Computed values

compound & space group & system & theory & remark & formation energy per atom [eV/atom] \\
\hline
orthorhombic Mg$_3$PtPd & Cmcm, No. 63 & - & optPBE-vdW & doubtful: it includes the strain energy of another functional's geometry & -0.69 \\
hexagonal LiBa$_2$CuP$_2$ & P$\bar{6}$m2, No. 187 & - & DFT-HSE06 & - & -0.95 \\
InNiGe & F-43m & - & DFT-r2SCAN & - & -0.13 \\
Nb2CuAl3 & P63/mmc & - & rev-vdW-DF2 & - & -0.41 \\
rhombohedral Au$_2$AgZn$_4$ & R$\bar{3}$m, No. 166 & - & DFT-PBEsol & - & -0.16 \\
ScSbSeTe2 & C2/m & sheet, 1 layer & rVV10 & - & -0.71 \\
hexagonal Zr$_3$RhCu$_2$Al$_3$ & P$\bar{6}$2m, No. 189 & - & DFT-PBEsol & - & -0.60 \\
Si2Sb2Te3S3 & P1 & - & SevenNet-l3i5+D3(BJ) (machine-learned potential) & - & -0.29 \\
orthorhombic In$_4$Ga$_4$As$_5$Sb$_3$ & Amm2, No. 38 & - & SOGGA11 & - & -0.08 \\
orthorhombic Hf$_2$Ti$_2$NiPd & Pmn2$_1$, No. 31 & - & DFT-r2SCAN & - & -0.36 \\
tetragonal MgHgSi$_2$P$_4$ & I$\bar{4}$, No. 82 & - & DFT (LDA) & - & -0.32 \\
CaGa4O7 & C2/c & - & DFT-HSE06 & - & -2.19 \\
CsMnBr3 & P63/mmc & - & DFT (LDA) & not the ground state; doubtful: it includes the strain energy of another functional's geometry & -1.33 \\
orthorhombic La$_2$AgCu & Pmc2$_1$, No. 26 & - & DFT-HSE06 & doubtful: it includes the strain energy of another functional's geometry & -0.22 \\
PtCaH4 & Immm & - & PET-OMat-S+D3(BJ) (machine-learned potential) & - & -0.52 \\
tetragonal Fe$_4$Pt$_5$ & I4/mmm, No. 139 & - & MACE-MPA-0 (machine-learned potential) & - & -0.17 \\
cubic TaMn$_2$Si & Fm$\bar{3}$m, No. 225 & - & optB86b-vdW & doubtful: it includes the strain energy of another functional's geometry & -0.43 \\
rhombohedral FrCrSe$_2$ & R$\bar{3}$m, No. 166 & - & DFT-r2SCAN & - & -1.01 \\
monoclinic MgAg$_8$In$_2$ & C2/m, No. 12 & - & OFR2 & doubtful: it includes the strain energy of another functional's geometry & -0.07 \\
tetragonal U$_2$SiGeO$_8$ & I$\bar{4}$, No. 82 & - & MACE-MPA-0 (machine-learned potential) & - & -2.83 \\
V3Se4 & C2/m & - & MACE-MPA-0 (machine-learned potential) & - & -0.72 \\
CuPdCo8Ni & Cm & - & PET-OMat-S (machine-learned potential) & - & 0.05 \\
monoclinic BaSiGe & P2/c, No. 13 & - & DFT-r2SCAN & - & -0.50 \\
orthorhombic Zr$_4$IrPt$_3$Ga$_2$Al$_2$ & Imm2, No. 44 & - & DFT-r2SCAN & - & -0.98 \\
orthorhombic HfZrTi$_6$N$_8$ & Fmmm, No. 69 & - & DFT-PBEsol & - & -1.92 \\
tetragonal Hf$_3$P & I$\bar{4}$, No. 82 & - & PET-OMat-S (machine-learned potential) & - & -0.78 \\
Co4InSn4Pb3 & Amm2 & - & DFT-r2SCAN & - & 0.22 \\
monoclinic Sn$_2$GeTe$_4$ & C2/m, No. 12 & - & PET-OMAD-S (machine-learned potential) & - & -0.15 \\
orthorhombic CaYPt$_2$ & Amm2, No. 38 & - & optB88-vdW & doubtful: it includes the strain energy of another functional's geometry & -1.20 \\
MgPbS2 & C2/m & - & DFT-PBEsol & - & -0.96 \\
tetragonal AgCu$_2$Zn$_3$ & P4/mmm, No. 123 & - & SevenNet-l3i5 (machine-learned potential) & doubtful: it relaxed to a cell whose proportions differ from the given one's by over 8% & -0.09 \\
MnRuBi2P2 & Pm & - & DFT-HSE06 & doubtful: it includes the strain energy of another functional's geometry & -0.13 \\